Computed values

rhombohedral Ba7Bi2O12 in R32, (11-23) surface plane; r²SCAN+rVV10 (remark: may be polar); surface formation energy: 1.0 J m-2